Formula  Space group  Method  Result
SrCrO2  I-42d  r2SCAN meta-GGA  largest atomic moment 2.88 μB; magnetisation 0.00 T; lead of parallel spins over the best other order -42 meV per magnetic atom
Ti5PtBi2  I4/mcm, No. 140  DFT (PBE)  largest atomic moment 0.13 μB; magnetisation 0.06 T; size of the spin polarisation at Fermi level 6 %; lead of parallel spins over the best other order 1 meV per magnetic atom